{"compound": "SrMnO3", "space_group": "Pm-3m", "method": "DFT-r2SCAN", "remark": "not the ground state", "net moment [μB per atom]": 0.61}
{"compound": "hexagonal TiSiC2", "space_group": "P63mc", "system": "under +1.12% shear between [1-100] and [0001]", "method": "PET-OMat-S (machine-learned potential)", "energy relative to the unstrained cell [meV/atom]": 0.268, "shear stress [GPa]": 0.628}
{"compound": "trigonal ordered Mg0.5Zn0.5Se", "space_group": "P3m1", "system": "under biaxial strain of -0.8% in the (0001) plane", "method": "HSE06@PBE", "theoretical smallest direct gap [eV]": 2.674}
{"compound": "trigonal VSbCl", "space_group": "P3m1", "system": "lattice fixed to that of TaSbCl", "method": "PBE+D3(BJ)", "theoretical band gap [eV]": 0.00}